Simulation summary

Within HSE06, C15 Ir2Y (r2SCAN structure) is found to have a ρλ at constant λ of 24.5 ×10⁻¹⁶ Ω m². adsorbed (CH3)3Ga on a bare MgO(100) surface (coverage 0.71 per nm², intact) was studied in r2SCAN+rVV10 (remark: not checked against measurements), where its binding energy to the surface (negative if bound) equals -1.41 eV. Within PBE0-D3(BJ), the gas-phase reaction ScCp2(NH2) → ScCp2 + NH2 (remark: not checked against measurements) is found to have a bond dissociation enthalpy at 298 K of 376.1 kJ/mol and a molar reaction entropy Δ_rS_m at 298 K and 1 bar of 172 J/(mol K). A vacant Sc site (VSc) in L12 scandium trialuminide was studied in r2SCAN (remark: not checked against measurements), where its relaxation volume ΔV_rel equals -6.0 Å^3, its dE_f/dε for biaxial strain in the (001) plane, tension positive equals 56 meV/% and its formation energy change per unit tensile strain under [100] uniaxial stress equals 23 meV/%. An O atom (bonded to 2 In and 1 Zn; 3.60 Å from the defect) at an O vacancy holding two H (charge 0; as two H on metals; the missing O was bonded to 2 In and 1 Zn; nearest metals In at 2.0 Å, Zn at 2.1 Å, In at 2.1 Å, Zn at 3.6 Å and Zn at 3.6 Å) in a-InGaZnO4 (low density, 5.53 g/cc) was studied in LAK on r2SCAN geometries (remark: such values missed their lab check; a learned potential made the glass), where its electric quadrupole coupling constant C_Q of the O-17 nucleus equals 4.85 MHz. a single Ta-for-Al substitution in the uppermost atomic plane of Al(111) was studied in RPBE on rescaled rev-vdW-DF2 geometries (remark: the same calculation in rev-vdW-DF2 missed its lab check on pure metals), where its substitution energy E_sub (Ta on the Al site, elemental solid reference states) equals -0.03 eV and its ΔE_seg (this site minus the equivalent site at 4.7 Å depth) equals 0.80 eV. Within PBEsol, a 6-atom Ni cluster on θ-TaN(0001) with a full layer of NH in the sites of the next N (lowest form found, unreacted with the surface) (remark: the same calculation in r2SCAN+rVV10 missed its lab check; a much lower form may have been missed; a larger cell may hold a lower, longer shape; rests on an intact structure that is metastable against reacting with the surface; the program warned about an electronic state; an idealized termination) is found to have an energy to split into supported clusters of 3 and 3 atoms of 1.02 eV. Within LAK on r2SCAN geometries, a Ga atom (neighbours O at 1.81, 1.84, 1.84 and 1.85 Å; nearest metal Ga at 2.97 Å; 3.82 Å from the defect) at an O vacancy (charge +1; the missing O was bonded to 2 Ga and 1 Zn; nearest metals Ga at 1.8 Å, Ga at 1.9 Å, Zn at 2.6 Å, Ga at 3.5 Å and Ga at 3.8 Å) in amorphous gallium zinc oxide with an atomic Ga:Zn ratio of 1:1 (remark: a learned potential made the glass; this form is never the stable one in HSE06) is found to have a spin-up minus spin-down s-electron count in the atomic PAW sphere of -0.001 electrons, an α minus β p-electron population in the atom's PAW sphere of -0.002 electrons and a d-orbital spin population in the atom's PAW sphere of 0.002 electrons. Within ωB97M-V//ωB97X-D3(BJ), the reaction AlHBr⁺(g) → AlBr(g) + H⁺(g) (remark: not checked against measurements) is found to have an E_diss at 0 K of 7.60 eV. MoCl5 adsorbed on a full inhibitor layer of hexanethiol (bound by HexSH + OH* → C6H13S* + H2O; 4.5 per nm²), less one molecule per cell, on amorphous Al2O3 surface with an OH density of 7.2 nm⁻² (1.11 nm² cell) was studied in transition-state theory on optB88-vdW//r2SCAN+rVV10 (remark: not checked against measurements; one patch of a glass that a learned potential made; the slab has a lower form; with estimated vibrations), where its Ea(molecular desorption, 400 °C) in the Arrhenius rate law equals 0.90 eV, its common logarithm of k_des in s⁻¹ for the molecularly adsorbed species leaving intact at 250 °C equals 7.8, its common logarithm of k_des in s⁻¹ for the molecularly adsorbed species leaving intact at 400 °C equals 9.8 and its common logarithm of k_des in s⁻¹ for the molecularly adsorbed species leaving intact at 550 °C equals 11.0. Within RPBE on r2SCAN+rVV10 geometries, one Sn atom on free-standing monolayer 1H-WS2 with a vacancy of one W and three of its S neighbours (cut from the upper face) (remark: the same calculation in r2SCAN+rVV10 missed its lab check) is found to have a binding energy at the most stable site, relative to the free atom (positive = bound) of 2.48 eV, a ΔETS for atom permeation, referenced to the gas-phase atom of -1.47 eV, an energy relative to an adatom on the pristine sheet at its deepest site of -2.01 eV and a transition-state energy for passing through the sheet, relative to an adatom on the pristine sheet of -1.00 eV. Within harmonic free energies on r2SCAN+rVV10//rev-vdW-DF2, O adatom layer on the (0001) face of ruthenium (1.02 nm² cell) (remark: rough, and ignores reactions; a lower bound, as no denser layer was counted) is found to have a θeq at 200 °C and 10 Pa O2 of 15.7 per nm², a θeq at 300 °C and 10 Pa O2 of 15.7 per nm² and a θeq at 400 °C and 10 Pa O2 of 15.7 per nm². A substitutional C impurity at the O site (CO) in tetragonal lead titanium oxide (on the 2c site with 2 Ti neighbours at a mean 1.97 Å, in the growth that favours it most, with chemical potentials relative to the elements of 0 eV for C and -2.69 eV for O) was studied in r2SCAN with HSE06 band edges (remark: not checked against measurements), where its formation energy (charge +4, Fermi level at VBM) equals -2.15 eV, its formation energy (charge +3, Fermi level at VBM) equals 0.32 eV, its formation energy (charge +2, Fermi level at VBM) equals 1.58 eV, its formation energy (charge +1, Fermi level at VBM) equals 3.39 eV, its formation energy (charge 0, Fermi level at VBM) equals 5.40 eV and its formation energy (charge -1, Fermi level at VBM) equals 6.67 eV. Within B3LYP-D4/C-PCM, the first transition state in the aqueous cleavage of the Al-O bond of [Al(OH)3-OSi(OH)3]⁻ (a cluster model of a silicate of Al) by H3PO4 (3 further explicit waters, etchant at 1 mol/L, a path on which the metal first binds the new group; at this point: Al-O forms) is found to have a length of the Al–O bond to the leaving group of 1.741 Å, an imaginary frequency magnitude of 86 cm-1, a r(Al–O, forming) of 2.659 Å and an angle between the forming bond and the leaving-group bond of 81 °. the intermediate in the aqueous cleavage of the Si-C bond of Si(OH)2F-CH3 (a cluster model of a low-k organosilicate) by HF (3 further explicit waters, etchant at 1 mol/L, associative path; at this point: adduct) was studied in ωB97M-V/SMD//B3LYP-D4, where its WBI(Si–C_leaving) equals 0.78, its net atomic charge of the silicon centre from intrinsic atomic orbitals equals 1.86 e and its partial charge on the leaving carbon from intrinsic atomic orbital analysis equals -0.93 e. Within r2SCAN molecular dynamics, one impact of a neutral 8 eV He atom on bare (100) face of W (incident along the normal, on a line that passes 0.46 Å from W at the top and 1.80 Å from W 1.5 Å below the top, slab at 0 K, depths below the host's highest atom, negative above it) (remark: one trajectory, not a mean) is found to have a projectile depth in the 0.7 fs snapshot of -3.47 Å, a projectile depth in the 4 fs snapshot of -2.82 Å, a projectile depth in the 7.3 fs snapshot of -2.17 Å, a projectile depth in the 10.7 fs snapshot of -1.52 Å, a projectile depth in the 13.7 fs snapshot of -1.14 Å and a projectile depth in the 16.4 fs snapshot of -1.26 Å. Within PBEsol, the band of the antisymmetric N-H stretch of NH2 bonded to Hf (one mode per cell) at the reacting site after the step O-HfCl3* + NH3 → O-HfCl2(NH2)* + HCl (earlier: HfCl4 binds at O-H and loses Cl as HCl) on α-cristobalite SiO2(101) surface with 4.9 single silanol groups per nm² (1.6 nm² cell) (remark: not checked against measurements; the product may have lower forms; rough, from few k-points) is found to have an IR band intensity per simulation cell (sum over both field directions parallel to the surface) of 7.6 km/mol. an extra Zr atom in amorphous Ru50Ta50 (relaxed from the largest voids, mean over sites) was studied in PBEsol on r2SCAN geometries (remark: not checked against measurements; a learned potential made the glass; some hops end in hardly any well), where its solution energy at the saddle point of the lowest-barrier hop, relative to bulk Zr equals 2.10 eV. Within rev-vdW-DF2, adsorbed PH3 on the Mo–Si-terminated t-MoSi2(110) surface (t = tetragonal) is found to have a ΔE_ZPE upon adsorption of 0.09 eV, a net charge of the adsorbed species by Bader analysis of 0.00 e, an adsorbate-induced work function change, one adsorbate per 1.25 nm² of -0.30 eV and a highest harmonic vibrational frequency of the adsorbate of 2304 cm-1. the gas-phase reaction Ca(MeCp)2 → Ca(MeCp) + MeCp was studied in PBE0-D3(BJ), where its shortest Ca–C bond distance to the departing ligand in the reactant equals 2.604 Å, its longest Ca-C contact to the leaving ligand before dissociation, in the reactant equals 2.622 Å, its sum of Wiberg-Mayer bond orders to the leaving ligand equals 0.37, its Bader fragment charge of the leaving ligand before dissociation equals -0.75 e and its unrelaxed electronic dissociation energy equals 396 kJ/mol. monoclinic ZrO2, space group P21/c, doped with erbium (12.5% of cation sites) and containing 3.12% compensating oxygen vacancies (stress-free, one quasi-random Zr28Er4O62 cell) was studied in HSE06 (remark: not checked against measurements; 4f levels left out), where its calculated bandgap (counting any defect levels) equals 5.11 eV. A defect pair of a substitutional C impurity at the N site and a vacant N site (CN–VN) in β-trisilicon tetranitride (charge +1, spin 1/2, on the N site with 3 Si at a mean 1.74 Å and the N site with 3 Si at a mean 1.74 Å, about C1 symmetry, nucleus: Si with 3 N at 1.73 to 1.75 Å and 1 C at 1.82 Å, 1.82 Å from the atom with the most spin) was studied in HSE06 (remark: this charge is never the stable one), where its local spin population from Voronoi analysis equals 0.017 electrons, its site-projected net spin of s character (PAW sphere) equals -0.004 electrons, its net p-electron spin within the atom's projector augmented-wave sphere equals -0.006 electrons and its d-orbital spin population in the atom's PAW sphere equals 0.011 electrons. Within rev-vdW-DF2, solid Al(C17H30N3)(Me)2 (C17H30N3 has SMILES C1CCC(N=C([N-]C2CCCCC2)N2CCCC2)CC1) (molecular crystal, space group Pbcn, 4 formula units per primitive cell) (remark: this method missed its lab check on differences between like compounds; this functional's sublimation energies depend on the pseudopotentials) is found to have a magnitude of the static lattice energy (vibrations neglected) of 147.4 kJ/mol, a subl. enthalpy (298 K, ΔE_static − 2RT approximation) of 142.4 kJ/mol, an intermolecular cohesive energy (molecules fixed in their crystal conformation) of 154.9 kJ/mol and an intramolecular energy change on going from the crystal conformation to the relaxed gas-phase conformation of -7.6 kJ/mol. Within HSE06, Ru in an interstitial position (Ru_i) in anatase titania (I4_1/amd) (remark: a lower state may be missing; a further charge may be stable; this method missed its lab check) is found to have a lower limit of the stable charge states of 0.00 e.